amorphous SiO₂ film surface with an areal OH density of 4.1/nm², reaction O-H* + SiHCl3 → O-SiCl3* + H2, at a gas pressure of 10 Pa, in a 1.45 nm² simulation cell by transition-state theory on optB88-vdW//r2SCAN+rVV10 (remark: r2SCAN+rVV10 missed its lab check on sticking probabilities; one patch of a glass that a learned potential made; the slab has a lower form; with estimated vibrations) -> log10 of the net rate per site in s⁻¹, ignoring competing reactions (150 °C) -8.8, log10 of the net rate per site in s⁻¹, ignoring competing reactions (250 °C) -7.5, log10 of the net rate per site in s⁻¹, ignoring competing reactions (350 °C) -6.5, log10 of the net rate per site in s⁻¹, ignoring competing reactions (450 °C) -5.8
W at the coincidence boundary between Mo (001) and TiN (001), 1 solute per 0.79 nm², 8:9 surface unit cell match, twist angle 45°, TiN strain -0.7% and -0.7% by RPBE (remark: the same calculation in r2SCAN missed its lab check; an idealized interface, with no sites tried inside the TiN) -> Rice-Wang change in the work of separation per solute atom (negative if embrittling) (solute on the TiN fracture surface) 4.78 eV
wurtzite GaN in P63mc, Sb on Ga's site, charge +1, spin 1/2, about C3v symmetry, nucleus: Ga with 4 N at 1.92 to 1.97 Å, 3.88 Å from the atom with the most spin, mean of 6 alike by HSE06 -> quadrupole coupling eQVzz/h of ⁶⁹Ga 13.0 MHz, field-gradient asymmetry η 0.63, net spin on the atom (in its Voronoi cell) 0.002 electrons, net p spin on the atom (in its PAW sphere) -0.001 electrons
Rh(acac)3* → Rh(acac)2* + acac* on Rh(111), acac: acetylacetonate by RPBE//rev-vdW-DF2 (remark: only an estimate, as no saddle converged) -> energy of the transition state relative to the gas-phase reactant 2.39 eV
amorphous Si3N4 with 4.3 NH2 and 4.3 NH per nm², reaction N-H* + MoO2(acac)2 → N-MoO2(acac)* + Hacac (MoO2(acac)2 = bis(acetylacetonato)dioxomolybdenum) at a full inhibitor layer of acetylacetone (enol) (bound by Hacac + NH2* → C5H7O2* + NH3; 3.4 per nm²), less one molecule per cell,, 1.16 nm² cell by rev-vdW-DF2//r2SCAN+rVV10 (remark: not checked against measurements; its edge-sharing tetrahedra may be unusually reactive; one patch of a glass that a learned potential made; the slab has a lower form) -> transition-state energy (relative to the separated reactants) 1.21 eV, shift of the transition-state energy by the inhibitor (inhibited less uninhibited surface, each at its best site) 1.54 eV, reaction energy (from the separated reactants to the adsorbed products) 0.26 eV, reaction energy (from the separated reactants to the separated products) 0.43 eV
stack of MoS2, MoS2 and WS2 (bottom to top) in AbA BcB CaC stacking, registry given bottom first, anions in caps, strained to a shared lattice constant a by HSE06 on r2SCAN+rVV10 geometries (remark: not checked against measurements) -> share of the conduction band minimum on layer 2 from the bottom 0.00 %, share of the conduction band minimum on layer 3 from the bottom 0.00 %
reaction Ru(EtCp)(dmpd)* → Ru(cyclo[C(CH2CH3)CCHCHCH])(dmpd)* + H* on Ru(10-15), dmpd: 2,4-dimethylpentadienyl by RPBE//rev-vdW-DF2 (remark: the barrier may be far too high, as the path may not begin at the reactant's lowest pose) -> activation barrier from the adsorbed reactant 1.06 eV, energy of the transition state relative to the gas-phase reactant -0.48 eV
AlAu₂Hf₃ in Fd-3m, after r2SCAN structural relaxation by HSE06 + Boltzmann transport with a constant relaxation time (remark: the same calculation in r2SCAN missed its lab check on Hall coefficients for a constant mean free path) -> ordinary weak-field Hall coefficient at 295 K (negative if electron-like) 1.52 ×10⁻¹⁰ m³/C
amorphous HfO₂ film surface with an areal OH density of 6.7/nm², reaction O-H* + Hf(NMe2)4 → O-Hf(NMe2)3* + HNMe2 (Hf(NMe2)4 = tetrakis(dimethylamido)hafnium) at a full inhibitor layer of methoxytrimethylsilane (bound by SiMe3(OMe) + H* → SiC3H9* + CH4O; 2.5 per nm²), in-plane cell area 1.19 nm² by HSE06-D3(BJ)//r2SCAN+rVV10 (remark: not checked against measurements; a surface atom is drawn up, over an unknown barrier; one patch of a glass that a learned potential made) -> reaction energy (from the separated reactants to the adsorbed products) -0.51 eV, reaction energy (from the separated reactants to the separated products) -0.20 eV
polar Pca2₁ Hf₀.₅Zr₀.₅O₂ containing Mg on 3.12% of cation sites together with compensating O-site vacancies on 1.56% of O sites, -2% biaxially strained (001) film, disorder represented by a single Zr₁₆Hf₁₅MgO₆₃ SQS, concerted polarization flip along the tetragonal pathway by PBEsol (remark: not checked against measurements) -> switching barrier 47.3 meV per formula unit, energy of the reversed state relative to the start, with the dopants left in place 11.5 meV per formula unit, spontaneous polarization (half the charge switched along c) 55.9 μC/cm²
α-aluminum(III) oxide, Oᵢ-Oᵢ associate, charge +1, spin 1/2, about C1 symmetry, nucleus: O with 1 O at 1.33 Å and 2 Al at 1.82 to 2.16 Å, 1.33 Å from the atom with the most spin by HSE06 -> net p spin on the atom (in its PAW sphere) 0.218 electrons
In₂O₃ bulk in Ia-3, etch reaction 1/2 In2O3(s) + 3 HCl(g) + NMe3(g) → InCl3(NMe3)(g) + 1.5 H2O(g) by r2SCAN+rVV10 (remark: the last uptake includes an O atom's return to its site) -> overall reaction energy per atom removed -1.71 eV
the gas-phase reaction CH3C(O)OH + Si(NH2)4 → NH3 + Si(NH2)3(OC(O)(CH3)), second reactant: a molecular model of an amino group; surface modeled: silicon nitride by CCSD(T)//ωB97X-D3(BJ) (remark: not checked against measurements) -> reaction enthalpy at 298 K -46.0 kJ/mol
clean Mo(110) surface, reaction InMe3 → InMe2* + Me* (InMe3 = trimethylindium) at a full inhibitor layer of butanethiol (bound by BuSH → C4H9S* + ½ H2; 5.9 per nm²), less one molecule per cell,, in-plane cell area 1.54 nm² by optB88-vdW//r2SCAN+rVV10 (remark: not checked against measurements; the inhibitors move aside, over an unknown barrier; the top may be a constrained point on the way into the layer) -> transition-state energy (relative to the separated reactants) 0.22 eV
gaseous WH2F4, name: tetrafluorodihydridotungsten by ωB97M-V//ωB97X-D3(BJ) -> W 5d share of the extra electron's orbital in the relaxed anion 77 %, F 2p share of the extra electron's orbital in the relaxed anion 18 %, share of the extra electron's orbital in the relaxed anion that lies outside the free atoms' occupied shells 4 %, root-mean-square radius of the extra electron's orbital in the relaxed anion 1.3 Å
gas-phase dissociative ionization e⁻ + W(NtBu)(NMe2) → W(NMe2)⁺ + NtBu + 2 e⁻ by PBE0-D3(BJ)//ωB97X-D3(BJ) (remark: not checked against measurements; a ground state's spin is unsure) -> thermochemical threshold energy at 0 K 11.53 eV
hexagonal lanthanum sesquioxide, point defect Re_La by DD-RSH-CAM -> distance from the Re atom to its nearest neighbour, O (charge 0) 1.91 Å, displacement of the Re atom from the lattice site (charge 0) 1.04 Å, distance from the Re atom to its nearest neighbour, O (charge -1) 2.00 Å, displacement of the Re atom from the lattice site (charge -1) 1.07 Å, distance from the Re atom to its nearest neighbour, O (charge -4) 2.01 Å, displacement of the Re atom from the lattice site (charge -4) 0.97 Å
Ir(111) with one fcc-bound O atom per four top-layer Ir atoms (2×2 periodicity), surface Ir atom (bonded to 9 Ir, and to Cl of the adsorbate; 1.2 Å below the adsorbate-free surface's top heavy atom) beside adsorbed atomic Cl, surface coverage 0.98 nm⁻² by r2SCAN on r2SCAN+rVV10 geometries -> Bader charge of Ir (ground state) 0.14 e, Bader charge of Ir (with the core hole, counting its charge) -0.04 e
amorphous Ga-Zn-O with Ga:Zn = 5:1, Ga atom (bonded to 5 O; 3.33 Å from the defect) at an O vacancy (charge +2; the missing O was bonded to 1 Ga and 2 Zn; nearest metals Ga at 2.3 Å, Zn at 2.9 Å, Ga at 2.9 Å, Zn at 2.9 Å and Ga at 3.3 Å) by r2SCAN (remark: not checked against measurements; a learned potential made the glass; without the cell's charged background, about 0.2 eV higher per unit of positive charge; with the core hole its sign may differ) -> initial-state Ga 1s binding-energy shift (relative to its element's mean in the defect-free film) -0.18 eV, initial-state Ga 1s binding-energy shift (relative to the same atom without the defect) 0.02 eV
a free-standing (011) film of 8 cation layers cut from polar orthorhombic (Pca21) ZrO2, polar axis c, with 1 × (OH⁻ added on the positive face and H⁺ added on the negative face) per 38 Å² cell by r2SCAN+rVV10 (remark: not checked against measurements) -> surface stress along the cell's 5.27 Å edge (positive if tensile) -0.13 N/m, surface stress perpendicular to the cell's 5.27 Å edge (positive if tensile) 3.70 N/m, magnitude of the shear surface stress along the cell's 5.27 Å edge 0.07 N/m
interstitial Co in amorphous Al₂O₃, defect charge 0, energetically preferred site of each cell, arithmetic mean over cells by r2SCAN (remark: not checked against measurements; a learned potential made the glass; the glass settled further in some cells) -> solution energy (against bulk Co) 3.13 eV, solution energy (against a free Co atom) -1.50 eV
elementary step CH₃CHNCH₃* + * → CH₃CNCH₃* + H* on Cu(111) by r2SCAN+rVV10//rev-vdW-DF2 (remark: not checked against measurements) -> reaction energy (each species adsorbed separately) 0.14 eV
CHC/ScSi(010) adlayer (Sc/Si-terminated substrate, cell axes c < a < b), slab cell with a surface area of 1.16 nm² by RPBE//rev-vdW-DF2 (remark: not checked against measurements) -> mean formation energy per adsorbate (6.9 per nm², against CH4(g) and H2(g)) 3.97 eV
the gas-phase protolysis Pt(MeCp)(CH3)3 + HCl → Pt(MeCp)(CH3)2Cl + CH4 by ωB97X-D3(BJ) -> Pt-Cl distance (new bond in the first product) 2.32 Å, Pt-Cl Mayer bond order (new bond in the first product) 0.79, Hirshfeld charge on the Pt in the first product 0.49 e, H-C distance (new bond in the second product) 1.10 Å, H-C Mayer bond order (new bond in the second product) 1.00